First-principles data

- RbIn2CrF6 in Pnnm, #58: r2SCAN+U mean Bader basin volume (Rb) 26.1 Å³, mean Bader basin volume (In) 31.4 Å³, mean Bader basin volume (Cr) 7.6 Å³, mean Bader basin volume (F) 15.1 Å³
- Ba3Fe2Ga2Al2O12 in P2_1, #4: r2SCAN+U mean Bader basin volume (Ba) 25.5 Å³, mean Bader basin volume (Fe) 10.0 Å³, mean Bader basin volume (Ga) 9.0 Å³, mean Bader basin volume (Al) 3.6 Å³, mean Bader basin volume (O) 17.2 Å³
- CaMn(SO4)2 in P-3m1: r2SCAN+U mean Bader basin volume (Ca) 12.3 Å³, mean Bader basin volume (Mn) 10.4 Å³, mean Bader basin volume (S) 3.3 Å³, mean Bader basin volume (O) 15.3 Å³
- ZnSc6S4 in Cmcm: DFT (r2SCAN) mean Bader basin volume (Zn) 33.5 Å³, mean Bader basin volume (Sc) 12.6 Å³, mean Bader basin volume (S) 24.5 Å³
- Y3MnC3 in Cmcm, #63: DFT (r2SCAN) mean Bader basin volume (Y) 15.0 Å³, mean Bader basin volume (Mn) 14.9 Å³, mean Bader basin volume (C) 17.3 Å³
- Zr4AuZn3 in Pmm2, #25: DFT (r2SCAN) mean Bader basin volume (Zr) 17.1 Å³, mean Bader basin volume (Au) 25.7 Å³, mean Bader basin volume (Zn) 19.7 Å³
- RaCe2EuO6 in Pmc2_1, #26: DFT (r2SCAN) mean Bader basin volume (Ra) 27.3 Å³, mean Bader basin volume (Ce) 15.9 Å³, mean Bader basin volume (Eu) 17.6 Å³, mean Bader basin volume (O) 15.0 Å³
- Ti4VPd in C2/m, #12: DFT (r2SCAN) mean Bader basin volume (Ti) 14.0 Å³, mean Bader basin volume (V) 17.8 Å³, mean Bader basin volume (Pd) 23.1 Å³
- MgTe in R-3m, #166: r2SCAN+rVV10 mean Bader basin volume (Mg) 7.4 Å³, mean Bader basin volume (Te) 58.7 Å³
- Zn3MnSe4 in I-42m: DFT (r2SCAN) mean Bader basin volume (Zn) 14.7 Å³, mean Bader basin volume (Mn) 15.3 Å³, mean Bader basin volume (Se) 31.9 Å³
- Y2Co2Al in Cmmm, #65: DFT (r2SCAN) mean Bader basin volume (Y) 16.3 Å³, mean Bader basin volume (Co) 19.7 Å³, mean Bader basin volume (Al) 27.5 Å³
- Rb2Au2Sn in C2/c, #15: DFT (r2SCAN) mean Bader basin volume (Rb) 28.8 Å³, mean Bader basin volume (Au) 34.1 Å³, mean Bader basin volume (Sn) 33.9 Å³
- C9H9BrN2O4 in P-1, #2: r2SCAN+rVV10 mean Bader basin volume (C) 9.0 Å³, mean Bader basin volume (H) 4.0 Å³, mean Bader basin volume (O) 16.6 Å³, mean Bader basin volume (N) 14.6 Å³, mean Bader basin volume (Br) 36.7 Å³
- Cs4GaI5 in I4, #79: r2SCAN+rVV10 mean Bader basin volume (Cs) 41.9 Å³, mean Bader basin volume (Ga) 30.9 Å³, mean Bader basin volume (I) 60.4 Å³
- RbMg2In2Cl7 in C2/m, #12: r2SCAN+rVV10 mean Bader basin volume (Rb) 26.3 Å³, mean Bader basin volume (Mg) 5.4 Å³, mean Bader basin volume (In) 32.6 Å³, mean Bader basin volume (Cl) 30.2 Å³
- Y3FeIn3Ge2 in P-62m, #189: DFT (r2SCAN) mean Bader basin volume (Y) 16.8 Å³, mean Bader basin volume (Fe) 18.3 Å³, mean Bader basin volume (In) 23.9 Å³, mean Bader basin volume (Ge) 28.6 Å³
- CaSc2Zn3 in P4/mmm, #123: DFT (r2SCAN) mean Bader basin volume (Ca) 15.0 Å³, mean Bader basin volume (Sc) 12.6 Å³, mean Bader basin volume (Zn) 26.9 Å³
- Y2Ni4RhGe3 in P-4m2, #115: DFT (r2SCAN) mean Bader basin volume (Y) 14.8 Å³, mean Bader basin volume (Ni) 14.2 Å³, mean Bader basin volume (Rh) 18.5 Å³, mean Bader basin volume (Ge) 17.4 Å³
- SrBi(BO3)2 in C2/c, #15: DFT (r2SCAN) mean Bader basin volume (Sr) 17.0 Å³, mean Bader basin volume (Bi) 16.1 Å³, mean Bader basin volume (B) 1.7 Å³, mean Bader basin volume (O) 16.0 Å³
- NH4H2PO3 in P2_1/c, #14: r2SCAN+rVV10 mean Bader basin volume (N) 14.8 Å³, mean Bader basin volume (H) 3.6 Å³, mean Bader basin volume (P) 3.7 Å³, mean Bader basin volume (O) 17.4 Å³
- Ti3Rh4Cu in R-3m, #166: DFT (r2SCAN) mean Bader basin volume (Ti) 9.1 Å³, mean Bader basin volume (Rh) 18.5 Å³, mean Bader basin volume (Cu) 12.2 Å³
- BaGaH5 in P2_1, #4: DFT (r2SCAN) mean Bader basin volume (Ba) 27.1 Å³, mean Bader basin volume (Ga) 15.4 Å³, mean Bader basin volume (H) 11.2 Å³
- TlAgCo2Br6 in C2/c: r2SCAN+U+rVV10 mean Bader basin volume (Tl) 30.8 Å³, mean Bader basin volume (Ag) 21.1 Å³, mean Bader basin volume (Co) 13.9 Å³, mean Bader basin volume (Br) 35.2 Å³
- Ba2Ru4Ge3As in Amm2: DFT (r2SCAN) mean Bader basin volume (Ba) 25.7 Å³, mean Bader basin volume (Ru) 19.7 Å³, mean Bader basin volume (Ge) 20.1 Å³, mean Bader basin volume (As) 21.5 Å³
- γ-Sb2O3: DFT (r2SCAN) mean Bader basin volume (Sb) 20.9 Å³, mean Bader basin volume (O) 15.0 Å³
- Ta3MoMn8 in P3m1: DFT (r2SCAN) mean Bader basin volume (Ta) 16.2 Å³, mean Bader basin volume (Mo) 17.5 Å³, mean Bader basin volume (Mn) 12.9 Å³
- Y5ZrZn6 in Cmmm, #65: DFT (r2SCAN) mean Bader basin volume (Y) 17.3 Å³, mean Bader basin volume (Zr) 19.3 Å³, mean Bader basin volume (Zn) 26.0 Å³
- BaAu3In3 in Pmmn, #59: DFT (r2SCAN) mean Bader basin volume (Ba) 26.3 Å³, mean Bader basin volume (Au) 26.5 Å³, mean Bader basin volume (In) 21.3 Å³
- Ti2As in Pnma, #62: DFT (r2SCAN) mean Bader basin volume (Ti) 12.3 Å³, mean Bader basin volume (As) 23.2 Å³
- AgGaAl in C2/m, #12: DFT (r2SCAN) mean Bader basin volume (Ag) 20.0 Å³, mean Bader basin volume (Ga) 19.5 Å³, mean Bader basin volume (Al) 12.4 Å³
- TiAu4Al in C2/m, #12: DFT (r2SCAN) mean Bader basin volume (Ti) 9.7 Å³, mean Bader basin volume (Au) 20.7 Å³, mean Bader basin volume (Al) 7.1 Å³
- CePd2Ga2 in P4/nmm, #129: DFT (r2SCAN) mean Bader basin volume (Ce) 21.4 Å³, mean Bader basin volume (Pd) 21.6 Å³, mean Bader basin volume (Ga) 15.9 Å³